First-principles data

* bare Ru(0001) versus amorphous SiO2 with 4.1 OH per nm², initial uptake of triethylaluminium after the inhibitor (dimethylamino)trimethylsilane (100 Pa; a full layer wherever it stays), precursor at 10 Pa: transition-state theory on optB88-vdW//r2SCAN+rVV10 (no better than guessing on published processes) (remark: r2SCAN+rVV10 missed its lab check on sticking probabilities; first steps on ideal surfaces, not a film's selectivity; one patch of a glass that a learned potential made; the slab has a lower form; this approach missed its lab check on selectivity; uptake on Ru(0001) is rough; uptake on SiO2 may be too high) log10 of the uptake selectivity for Ru(0001) over SiO2 (ratio of rates) at 150 °C 12.6